With B3LYP-D4/C-PCM with 12 explicit outer waters, we obtain for [Ge(C3H2O4)2(H2O)2] in aqueous solution (octahedral, singlet, ligand bound by 4 carboxyl O; ligand, in any protonation state: malonate) a mean bond length from Ge to the ligand's carboxyl O of 1.887 Å, a mean bond length from Ge to water of 1.913 Å, a number of hydrogen bonds donated to the outer waters of 4 and a number of hydrogen bonds accepted from the outer waters of 6.
With B3LYP-D4/C-PCM with 12 explicit outer waters, we obtain for [Ge(C2H3O2)(C2H4O2)(OH)3] in aqueous solution (trigonal bipyramidal, singlet, ligand bound by 2 carboxyl O, protonated at carboxyl O; ligand, in any protonation state: acetate) a mean bond length from Ge to the ligand's carboxyl O of 1.995 Å, a mean bond length from Ge to hydroxide of 1.784 Å, a number of hydrogen bonds donated to the outer waters of 2 and a number of hydrogen bonds accepted from the outer waters of 4.
Calculations on [Ge(C2H3O2)(OH)3(H2O)] in aqueous solution (trigonal bipyramidal, singlet, ligand bound by 1 carboxyl O; ligand, in any protonation state: acetate) with B3LYP-D4/C-PCM with 12 explicit outer waters yield a mean bond length from Ge to the ligand's carboxyl O of 1.993 Å, a mean bond length from Ge to hydroxide of 1.786 Å, a mean bond length from Ge to water of 1.973 Å, a number of hydrogen bonds donated to the outer waters of 4 and a number of hydrogen bonds accepted from the outer waters of 5.
Calculations on the aqueous [Ge(C2O4)(OH)4]²⁻ ion (octahedral, singlet, ligand bound by 2 carboxyl O; ligand, in any protonation state: oxalate) with B3LYP-D4/C-PCM with 12 explicit outer waters yield a mean bond length from Ge to the ligand's carboxyl O of 2.043 Å, a mean bond length from Ge to hydroxide of 1.862 Å, a number of hydrogen bonds donated to the outer waters of 3 and a number of hydrogen bonds accepted from the outer waters of 8.